First-principles data

When a neutral gold-on-lithium antisite defect (next to 4 Ga and 4 Li) in GaAuLi$_2$ (space group F$\bar{4}$3m, No. 216) (32-atom simulation cell) is calculated with PBEsol, the DOS near E$_F$ (about ±0.4 eV) is 0.291 states/eV per atom.
When the BiNaSSe (11$\bar{2}$0) surface (space group R3m, No. 160) (4.1 Å thick film) is calculated with HSE06@PBE, the VBM depth below vacuum is 5.37 eV.